Calculated properties

Within CCSD(T)//ωB97X-D3(BJ), gaseous RuI4 (name: ruthenium tetraiodide) (remark: not checked against measurements; probably a little low, as the bonds to iodine come out too short) is found to have a vertical EA of 2.99 eV.
N-for-Si substitution in a freestanding monolayer of WSi2N4 was studied in HSE06 (remark: such values missed their lab check), where its acceptor ionization energy (-/0) equals 0.85 eV, its trap depth Ec − Et (-/0) equals 1.79 eV and its absolute (0/-1) transition level (vacuum level = 0) equals -4.63 eV.
Ga replacing In near the interface of an amorphous HfO2 layer on amorphous In2O3 (z = 3.1 Å into amorphous In2O3, with z = 0 at interface 1) was studied in HSE06 (remark: one site in one model; the glass itself may hold the carrier; this method missed its lab check), where its (+2/0) charge transition level above the VBM of amorphous In2O3 equals 1.61 eV.
SiH3 adsorbed on the silicon-terminated (112) face of tetragonal MoSi2 already covered with 12.1 oxygen atoms per square nanometer (A = 1.24 nm²) was studied in rev-vdW-DF2 (remark: the surface itself rearranges; the layer has a lower arrangement that the search missed; may include a further rebuilding of the surface), where its shortest bond from adsorbate Si to surface Si equals 2.46 Å, its minimum adsorbate–surface Si–Mo distance equals 2.67 Å, its minimum adsorbate–surface H–Si distance equals 1.85 Å and its r_max(Si–H), adsorbate-internal bonds equals 1.59 Å.